1. monoclinic LuYLa2O6 (P21/c, monoclinic): SevenNet-0 (machine-learned potential) G_VRH 58.08 GPa, isotropic Young's modulus in the Voigt–Reuss–Hill (VRH) scheme 152.3 GPa, ν_VRH 0.311
2. ScPdP (Pnma), (010) surface, 7.6 Å film: HSE (remark: doubtful: it includes the strain energy of another functional's geometry) surface energy per unit area 1.75 J m⁻²
3. (11-20)-oriented rhombohedral AgAuMgBa surface (R3m, rhombohedral), film 7.1 angstroms in thickness: r²SCAN ⟨d_NN⟩ 2.890 Å, slab thickness between the outermost nuclei 4.878 Å, minimum distance between any two atoms 2.661 Å
4. orthorhombic ordered Na0.25Li0.75S (C222, orthorhombic): GGA-PBEsol density 1.607 g/cm3, ⟨d_NN⟩ 2.324 Å, lattice parameter a 6.428 Å, b-axis length 8.217 Å, unit cell dimension c 6.730 Å, mean Li–neighbor distance (4 nearest neighbors) 2.488 Å
5. triclinic AgSO4 (P-1, triclinic), neutral vacancy on the oxygen sublattice (VO) (site 2 of 4), 36-atom supercell: r²SCAN mean radial displacement of the defect's first coordination shell (positive outward) -0.376 Å, maximum change in position of a host atom 1.395 Å
6. tetragonal AlGa4Zn3Ca2 (P-4m2, tetragonal): GGA-PBEsol average DOS within approximately ±0.4 eV of the Fermi level 0.292 states/eV per atom
7. ScSbNi2O6 (R3), Ge substituting for Ni (site 2 of 2), 1 in 8: r²SCAN lattice parameter a 5.214 Å, unit cell dimension c 14.09 Å, average distance from the impurity site to the 6 nearest atoms 2.267 Å, change in cell volume per atom 2.177 %
8. triclinic ordered Zn0.8Hg0.2Se0.2Te0.8 (P1, triclinic): r²SCAN density 6.115 g/cm3, ⟨d_NN⟩ 2.580 Å, lattice parameter a 6.121 Å, b-axis length 7.469 Å, unit cell dimension c 7.489 Å, mean Zn–neighbor distance (4 nearest neighbors) 2.615 Å
9. (001)-oriented orthorhombic VTaB3 surface (Cmcm, orthorhombic), film 6.1 angstroms in thickness: HSE vacuum work function 4.67 eV
10. SrMnZrN3, (110) film, about 9 Å thick (on the ordered crystal's own axes), with Pb for the outermost Sr: HSE magnetization M 0.39 Bohr magnetons per atom
11. (101)-oriented tetragonal ZnCu2Cl4 surface (I-42m, tetragonal), film 9.5 angstroms in thickness: GGA-PBEsol electron affinity χ 3.89 eV
12. monoclinic Al3Ga2Zr (C2/c, monoclinic): r²SCAN heat of formation -0.29 eV per atom
13. (110)-oriented tetragonal Rh4VMg3 surface (P4/mmm, tetragonal), film 8.6 angstroms in thickness: GGA-PBEsol average DOS within approximately ±0.2 eV of the Fermi level 0.749 states/eV per atom, largest atomic spin magnetic moment 0.000 μB
14. Ni3In (P63/mmc), Ca substituting for In, 1 in 6: HSE (remark: doubtful: the average over energy may be far from the value at the Fermi level itself, and can even change the other way) spin polarisation of the electronic states near the Fermi level -28.44 %
15. (111)-oriented cubic In2Sc6O surface (Fm-3m, cubic), film 5.1 angstroms in thickness: r²SCAN average DOS within approximately ±0.2 eV of the Fermi level 1.250 states/eV per atom
16. monoclinic Cd2MgTe3 (Cm, monoclinic), neutral vacancy on the cadmium sublattice (VCd) (site 1 of 4), pure-element reservoirs, 36-atom supercell: TM (remark: doubtful: it includes the strain energy of another functional's geometry) defect formation energy 2.66 eV